- MgNiSi (space group P4/nmm), Au substituting for Ni, 1 in 8: WC density of states within about 0.4 eV of the Fermi level 0.490 states/eV per atom
- TaMoCo3Al7 (space group P1, triclinic), Pb substituting for Al (Pb_Al) (next to 10 Al, 1 Mo and 1 Ta), 1 in every 21 substituted: r2SCAN+rVV10 density of states within about 0.4 eV of the Fermi level 0.656 states/eV per atom
- A15 V3Au, Fe substituting for Au (Fe_Au), 1 in every 8 substituted: DFT (PBEsol) density of states within about 0.4 eV of the Fermi level 1.329 states/eV per atom
- TiMoC (space group I4_1md, tetragonal): MN15-L density of states within about 0.4 eV of the Fermi level 0.604 states/eV per atom
- MgZnGaAl2 (space group I4mm): DFT-LDA density of states within about 0.4 eV of the Fermi level 0.234 states/eV per atom
- BaCaPt3Cu (space group R3m, rhombohedral): SCAN+rVV10 density of states within about 0.4 eV of the Fermi level 0.450 states/eV per atom
- Au6CuIn3 (space group R-3), Pd substituting for Au (next to 5 Au, 1 Cu and 5 In), 1 in 24: BEEF-vdW density of states within about 0.4 eV of the Fermi level 0.316 states/eV per atom
- Heusler MnCo2Ge: DFT-LDA density of states within about 0.4 eV of the Fermi level 0.530 states/eV per atom, spin polarisation near the Fermi level 26.63 %, largest spin moment on one atom 2.926 μB [experiment: ordered moment = 3.61 μB (for Mn, spin moment, neutron scattering)]
- Ba2CaLa3Ge3Sn3 (space group C2, monoclinic): HSE03 density of states within about 0.4 eV of the Fermi level 0.616 states/eV per atom
- In3AlN3As (space group P3m1, trigonal), Sn substituting for As (Sn_As), 1 in every 4 substituted: AM05 density of states within about 0.4 eV of the Fermi level 0.114 states/eV per atom
- RuCoPbO6 (space group P312): optB88-vdW density of states within about 0.4 eV of the Fermi level 0.556 states/eV per atom, spin polarisation near the Fermi level 13.91 %, largest spin moment on one atom 0.673 μB
- Cu2In (space group Fd-3m, cubic), neutral B in an interstitial position (B_i), calculated in a cell of 24 atoms: HSE06 hybrid DFT density of states within about 0.4 eV of the Fermi level 0.170 states/eV per atom
- Zr2ZnSi (space group C2, monoclinic), Hf substituting for Zr (Hf_Zr) (next to 3 Si and 4 Zn), 1 in every 14 substituted: r2SCAN meta-GGA density of states within about 0.4 eV of the Fermi level 0.586 states/eV per atom
- Pd3AgCu2 (space group P4/mmm, tetragonal): MS-B86bl density of states within about 0.4 eV of the Fermi level 1.075 states/eV per atom
- Nb4VC2N3 (space group Amm2, orthorhombic), neutral Nb vacancy (Vac_Nb) (site 2 of 4), calculated in a cell of 50 atoms: r2SCAN meta-GGA density of states within about 0.4 eV of the Fermi level 0.501 states/eV per atom
- NpNi2Si2 (space group I4/mmm, tetragonal), neutral Si vacancy (V_Si), calculated in a cell of 40 atoms: r2SCAN meta-GGA density of states within about 0.4 eV of the Fermi level 0.879 states/eV per atom, spin polarisation near the Fermi level -1.35 %, net spin moment of the cell 1.978 μB, largest spin moment on one atom 3.568 μB
- Hf2ZrRhAu2Al3 (space group Amm2), neutral H interstitial, 36-atom cell: HSE12s density of states within about 0.4 eV of the Fermi level 0.369 states/eV per atom
- La2AgAu3Sn4 (space group P-4m2, tetragonal), neutral Ag-on-Sn antisite (Ag_Sn) (site 2 of 3), calculated in a cell of 30 atoms: HSE06 hybrid DFT density of states within about 0.4 eV of the Fermi level 0.303 states/eV per atom
- Ag4CuIn (space group Cm, monoclinic): HSE06 hybrid DFT density of states within about 0.4 eV of the Fermi level 0.233 states/eV per atom
- PdCu3N (space group Pm-3m), Pb substituting for Pd, 1 in 8: BEEF-vdW density of states within about 0.4 eV of the Fermi level 0.213 states/eV per atom
- TiTaO4 (space group P2_1/c, monoclinic), neutral Ta-on-Ti antisite (Ta_Ti), calculated in a cell of 36 atoms: DFT (PBEsol) density of states within about 0.4 eV of the Fermi level 0.490 states/eV per atom, spin polarisation near the Fermi level 21.31 %, net spin moment of the cell 4.498 μB, largest spin moment on one atom 0.509 μB
- ZrTe (zirconium monotelluride) (space group P-6m2, hexagonal), Ca substituting for Zr (Ca_Zr), 1 in every 18 substituted: DFT (PBEsol) density of states within about 0.4 eV of the Fermi level 0.424 states/eV per atom
- Ta2MoN3 (space group P-6m2): DFT-LDA density of states within about 0.4 eV of the Fermi level 0.331 states/eV per atom
- Sr2Ag5Zn5 (space group Pmmm): HSE06 hybrid DFT density of states within about 0.4 eV of the Fermi level 0.384 states/eV per atom
- Mg3PdGa2Al3 (space group P31m, trigonal), neutral Ga vacancy (V_Ga), calculated in a cell of 27 atoms: WC density of states within about 0.4 eV of the Fermi level 0.368 states/eV per atom
- TiTaSi (space group P31m, trigonal), neutral Ti-on-Ta antisite (Ti_Ta), calculated in a cell of 27 atoms: HSE06 hybrid DFT density of states within about 0.4 eV of the Fermi level 0.517 states/eV per atom
- PdNiZn5 (space group P4/mmm): HSE12s density of states within about 0.4 eV of the Fermi level 0.288 states/eV per atom
- Mg2Pd3Cu3 (space group Pmmm, orthorhombic): r2SCAN+SOC density of states within about 0.4 eV of the Fermi level 0.239 states/eV per atom
- Ta3CrAl2C2 (space group P3m1, trigonal), neutral C-on-Al antisite (C_Al) (15-fold site), calculated in a cell of 32 atoms: r2SCAN meta-GGA density of states within about 0.4 eV of the Fermi level 0.448 states/eV per atom
- TaCo2Al (space group Fm-3m), Cu substituting for Al, 1 in 8: r2SCAN meta-GGA density of states within about 0.4 eV of the Fermi level 0.314 states/eV per atom, spin polarisation near the Fermi level 73.21 %, net spin moment of the cell 14 μB, largest spin moment on one atom 1.098 μB
- Pt5Ag7 (space group Pm, monoclinic), neutral Pt-on-Ag antisite (Pt_Ag) (site 3 of 7), calculated in a cell of 36 atoms: TM density of states within about 0.4 eV of the Fermi level 0.539 states/eV per atom
- RhCu2Zn5 (space group C2/m, monoclinic), neutral Zn vacancy (V_Zn) (next to 4 Rh and 8 Zn), calculated in a cell of 32 atoms: DFT (PBEsol) density of states within about 0.4 eV of the Fermi level 0.289 states/eV per atom